DFT results

Q: What does PBEsol give for YAgSn (space group P-6m2)?
A: The formation energy is -0.63 eV/atom.

Q: What does HSE06 give for BiNbO6Pb2 (space group #12)?
A: The formation energy is -1.68 eV/atom.

Task: estimate the r2SCAN result for PPdSc (space group #189).
Answer: formation energy -1.33 eV/atom

Q: What does LDA give for AlGa7P8 (space group #160) (remark: doubtful: it includes the strain energy of another functional's geometry)?
A: The formation energy is -0.42 eV/atom.

Task: estimate the PBEsol result for Hg4Mg2Se5Te (space group #156).
Answer: formation energy -0.50 eV/atom

Q: What does PET-OMAD-S (machine-learned potential) give for AsNNbTa (space group #7)?
A: The formation energy is -0.60 eV/atom.

Task: estimate the AM05 result for C4Nb3Zr (space group #47).
Answer: formation energy -0.69 eV/atom

Task: estimate the MS-B86bl result for Fr2AgAsCl6 (space group Fm-3m).
Answer: formation energy -1.10 eV/atom

Task: estimate the r2SCAN result for BiBrSTeZn4 (space group #119).
Answer: formation energy -0.27 eV/atom

Task: estimate the HSE06 result for Ag2CaTe2 (space group #164).
Answer: formation energy -0.85 eV/atom

Task: estimate the MACE-MPA-0 (machine-learned potential) result for AlCuHfZn (space group #216).
Answer: formation energy -0.18 eV/atom

Q: What does r2SCAN give for F6MgZr (space group #12)?
A: The formation energy is -3.97 eV/atom.

Q: What does vdW-DF3-opt1 give for Au2CuPd6Zn3 (space group #65)?
A: The formation energy is -0.37 eV/atom.

Q: What does PET-OMat-S (machine-learned potential) give for Cr10ReW (space group #12)?
A: The formation energy is 0.03 eV/atom.

Q: What does r2SCAN give for SSe2Y2 (space group #12)?
A: The formation energy is -2.28 eV/atom.

Q: What does rSCAN give for AgAlTe2 (space group #115) (remark: doubtful: it includes the strain energy of another functional's geometry)?
A: The formation energy is -0.41 eV/atom.